Q: What does HSE06 band edges on the r2SCAN+rVV10 line-up give for tetragonal (P4mm) BaTiO$_3$(001) sandwiched between SrO-terminated SrRuO$_3$(001) electrodes under short-circuit conditions (monodomain ferroelectric of 17 cation planes with TiO$_2$ terminations, biaxially strained by -2.2%, cubic-perovskite-type SrRuO$_3$ epitaxially strained to it, atomically sharp interfaces) (remark: this method missed its lab check; sensitive to spin; a band edge is near the Fermi level in r2SCAN+rVV10, so carriers may spill into the film)?
A: The E$_C$ − E$_F$ at the interface that the polarisation points away from is 1.80 eV, the Schottky barrier for electrons Φ$_{Bn}$ (P toward the contact) is 0.52 eV, the depth of the valence-band maximum below the electrode Fermi level (P away from the interface) is 1.60 eV and the hole Schottky barrier height with polarization pointing toward the interface is 2.88 eV.

Q: What does optB88-vdW//rev-vdW-DF2 give for chd adsorbed on Ru(0001) (chd: 1,3-cyclohexadiene) (remark: the same calculation in rev-vdW-DF2 missed its lab check on binding energies)?
A: The Gibbs adsorption energy within the harmonic approximation at 200 °C and 10 Pa is -0.97 eV, the Gibbs adsorption energy within the harmonic approximation at 300 °C and 10 Pa is -0.69 eV and the Gibbs adsorption energy within the harmonic approximation at 400 °C and 10 Pa is -0.41 eV.